Calculated properties

The reaction [CH3S]* + Ru(tmm)(CO)3 → [CH3S]Ru(tmm)(CO)2* + CO (Ru(tmm)(CO)3 = tricarbonyl(trimethylenemethane)ruthenium) at a full inhibitor layer of methanethiol (bound by MeSH → CH3S* + ½ H2; 6.1 per nm²), less one molecule per cell, on pristine Cu(111) (1.48 nm² cell, gas at 10 Pa) was studied in transition-state theory on r2SCAN+rVV10 (remark: not checked against measurements; the separated products may be too high; with estimated vibrations), where its log10(A_des / s⁻¹) for the gaseous product at 250 °C equals 14.5 and its 250 °C desorption rate constant of the gaseous product, as log10(k/s⁻¹) equals 5.3.

Within transition-state theory on r2SCAN+rVV10, the reaction [C4H10O3P]H* + Ru(EtCp)2 → [C4H10O3P]Ru(EtCp)* + EtCpH (Ru(EtCp)2 = bis(ethylcyclopentadienyl)ruthenium) at a full inhibitor layer of butylphosphonic acid (bound by BuPO3H2 + OH* → PC4H10O3* + H2O; 4.5 per nm²), less one molecule per cell, on hydroxylated m-ZrO2(-111) with 4.5 bridging OH/nm² (1.33 nm² cell, gas at 10 Pa) (remark: not checked against measurements; the reference layer relaxed to a lower form; with estimated vibrations) is found to have a log10(A_des / s⁻¹) for the gaseous product at 250 °C of 19.1 and a 250 °C desorption rate constant of the gaseous product, as log10(k/s⁻¹) of 8.1.